DFT results

With optB88-vdW//rev-vdW-DF2, we obtain for MoO₂Cl₂* → MoO₂Cl* + Cl* on Mo(110) already carrying 10.7 × 10¹⁴ NH/cm² (slab cell with a surface area of 1.12 nm²) (remark: the same calculation in rev-vdW-DF2 missed its lab check on clean surfaces' barriers; the layer rearranges into a higher form than its reference, and a lower one may exist; only an estimate, as no saddle converged) a barrier height from the adsorbed reactant to the transition state of 0.86 eV, an ETS − E(gas-phase reactant) of -1.87 eV and a ΔETS relative to the clean surface (gas-phase reference for both) of 2.60 eV.

Calculations on the bond scission of adsorbed HCHO that gives HCO* and H* on iridium (111) with optB88-vdW//rev-vdW-DF2 (remark: the same calculation in rev-vdW-DF2 missed its lab check; the saddle is mainly another motion than the bond's breaking) yield a barrier height from the adsorbed reactant to the transition state of 0.20 eV and an ETS − E(gas-phase reactant) of -0.83 eV.